Simulation summary

Within HSE06, Au3Cd (I4/mmm) (+2% uniaxial strain along [110]) is found to have a computed band gap of 0.00 eV.
Na4NiPtSe4 (No. 8) was studied in GGA-PBEsol, where its formation energy per atom equals -0.75 eV per atom.
Within PET-OMAD-S (machine-learned potential), CdPb4S3Se2 (No. 139) is found to have a lowest optical-branch frequency at the BZ center (negative for an imaginary mode) of -71.36 cm⁻¹.
Within HSE06, C10H8Br2F2N2Pd (No. 2) (at 0.5 GPa) is found to have a computed direct band gap of 3.531 eV.